The (010) surface of α-Nb<sub>2</sub>C (space group No. 62) (film 9.2 angstroms in thickness) was studied in HSE06, where its work function equals 3.16 eV.

Within HSE06, Hg on the Ga site (HgGa) in orthorhombic GaAlB<sub>2</sub>As<sub>4</sub> (space group No. 38) (substitution level 1/4) is found to have a calculated largest spacing between adjacent energy levels near the Fermi level of 0.594 eV and a calculated energy of the lowest unoccupied state relative to the highest occupied state of 0.000 eV.

Within r2SCAN, the (11-20) surface of BaRhO6I (space group P312) (7.9 Å film) is found to have an electron affinity of 4.45 eV.

Within HSEsol, Ga3Al4P6As (space group R3m) is found to have a calculated largest spacing between adjacent energy levels near the Fermi level of 1.713 eV and a calculated energy of the lowest unoccupied state relative to the highest occupied state of 1.713 eV.